Computed values

Compound; Symmetry; Case; Functional; Remark; Result
Y3CBi; P63/mmc; (10-10) surface, 5.8 Å film; MVS; -; work function 3.54 eV
ZnPdYb; -; (001)-cut slab, ~8 Å thick; TM; -; density of states within about 0.2 eV of the Fermi level 0.468 states/eV per atom
UAsS; P4/nmm; (100) surface, 3.8 Å film; PBEsol+SOC; -; net moment 0.24 μB per atom
orthorhombic Zn₃AgBa₂Sb₄; C222; tin at the antimony position (Sn_{Sb}) (site 1 of 3), sublattice concentration 1/12; HSE06; -; density of states within about 0.4 eV of the Fermi level 0.198 states/eV per atom
orthorhombic PtRu₆Ta₅; Immm; (001) surface plane, thickness t = 12.7 Å; PBEsol; -; density of states within about 0.2 eV of the Fermi level 0.665 states/eV per atom
RbK5As2; P3m1; (11-20) surface, 5.8 Å film; LDA; -; electron affinity 2.11 eV
tetragonal Ga₃PtMg; I4mm; lithium at the magnesium position (Li_{Mg}), 20% Li substitution; MS-PBEl; -; density of states within about 0.4 eV of the Fermi level 0.361 states/eV per atom
orthorhombic VCuMgO₄; Cmcm; -; evGW@r2SCAN; -; "calculated widest gap near the Fermi level 3.852 eV; calculated gap between filled and empty levels 3.852 eV"
monoclinic MoNb₃Ti₂Si₂; C2; -; PET-MAD-S 1.6 (machine-learned potential); -; "transverse speed of sound in a polycrystal 3.320 km/s; elastic Debye temperature 440.1 K"
tetragonal InCu₂Rh; P4/mmm; germanium at the indium position (Ge_{In}), sublattice concentration 1/8; HSE06; -; density of states within about 0.4 eV of the Fermi level 0.206 states/eV per atom
triclinic ordered PbS₀.₇₅Se₀.₂₅; P1̄; neutral vacant sulfur site (Va_{S}) (site 2 of 2), calculated in a cell of 32 atoms; SCAN; -; "calculated widest gap near the Fermi level 0.531 eV; calculated gap between filled and empty levels 0.531 eV"
hexagonal Ga₂CuAuO₄; P6̄m2; -; r2SCAN; -; volume 11.5 Å³ per atom
Sc5ZrAu4; P4/mmm; (110) surface, 9.3 Å film; HSE06; doubtful: it includes the strain energy of another functional's geometry; surface energy 1.21 J/m²
rhombohedral ordered In₀.₇₅Al₀.₂₅As; R3̄m; lead at the indium position (Pb_{In}) (site 2 of 2), sublattice concentration 1/12; SevenNet-l3i5 (machine-learned potential); -; substitution energy 0.05 eV
tetragonal InY₅Se₄; I4/m; -; r2SCAN+D3(BJ)-ATM; -; density of states within about 0.2 eV of the Fermi level 0.344 states/eV per atom
hexagonal MoTaSi; P6̄2m; antimony at the silicon position (Sb_{Si}) (6-fold site), sublattice concentration 1/9; r2SCAN; -; density of states within about 0.4 eV of the Fermi level 0.325 states/eV per atom
β-uranium disilicide; P6/mmm; (112̄0) surface plane, thickness t = 6.0 Å; PBEsol; -; net moment 0.67 μB per atom
CrRuIr6; P4/mmm; Ag substituting for Ru, 1 in 4; r2SCAN-L; -; "density of states within about 0.4 eV of the Fermi level 0.915 states/eV per atom; spin polarisation near the Fermi level 9.71 %; largest spin moment on one atom 2.119 μB"
rhombohedral Sb₂SSe₂; R3̄m; 2D slab, 1L; r2SCAN+D3(BJ); -; energy of formation -0.24 eV per atom
hexagonal GaZnSr; P6₃/mmc; nickel at the zinc position (Ni_{Zn}), sublattice concentration 1/8; PBEsol; doubtful: the k-mesh, or the interpolation on it, may be too coarse; "lattice constant a 4.484 Å; lattice constant c 8.145 Å"
In5P3S3; Pmm2; -; PET-OMat-S (machine-learned potential); -; "shear modulus (Hill average) 18.28 GPa; Young's modulus (Hill average) 46.63 GPa; highest zone-centre vibration of the computed cell 351.2 cm⁻¹; Poisson's ratio (Hill average) 0.276; longitudinal speed of sound in a polycrystal 3.763 km/s; transverse speed of sound in a polycrystal 2.095 km/s"
orthorhombic Co₂Sc₂Si; Immm; -; PBEsol; -; "density of states within about 0.2 eV of the Fermi level 0.892 states/eV per atom; shear modulus (Hill average) 44.33 GPa; Young's modulus (Hill average) 120.3 GPa; Poisson's ratio (Hill average) 0.358; longitudinal speed of sound in a polycrystal 6.125 km/s; transverse speed of sound in a polycrystal 2.884 km/s"
SrSbH; P1; -; PBEsol; -; volume 24.3 Å³ per atom
RbNiBr3; P63/mmc; (10-10) surface, 12.5 Å film; optPBE-vdW; not the ground state; ionization potential 5.11 eV
rhombohedral SnSrNa₂Cl₆; R3; zinc at the sodium position (Zn_{Na}) (site 1 of 2), sublattice concentration 1/8; r2SCAN; -; "lattice constant a 7.249 Å; lattice constant c 18.78 Å; mean distance from the doped site to its 6 nearest neighbours 2.846 Å; change in volume per atom 0.895 %"
orthorhombic SnBaS₃; Pnma; -; MS0; -; calculated smallest direct gap 1.617 eV
tetragonal In₂AuBaGe; I4mm; (100) surface plane, thickness t = 7.0 Å; r2SCAN; -; density of states within about 0.2 eV of the Fermi level 0.431 states/eV per atom
Ru₆Ti₅As; -; (001)-cut slab, about 13 Å thick, orientation given in the ordered crystal's axes, with manganese in place of the outermost titanium; HSE12s; -; net moment 0.80 μB per atom
monoclinic Ga₄In₃P₃As₄; Cm; -; r2SCAN; -; "lattice constant a 7.056 Å; lattice constant b 4.073 Å; lattice constant c 23.53 Å"
tetragonal VCs₂F₄; I4/mmm; (100) surface plane, thickness t = 4.2 Å; HSE03; "not the ground state; doubtful: it includes the strain energy of another functional's geometry"; surface energy 0.30 J/m²
monoclinic ZrTe₃ (zirconium tritelluride); P2₁/m; 2D slab, 3-layer slab; rVV10; doubtful; work function 5.08 eV
CoNiV4Se8; P-1; -; PBEsol; -; energy of mixing from NiV2Se4 and CoV2Se4 in the C2/m structure -0.128 meV/atom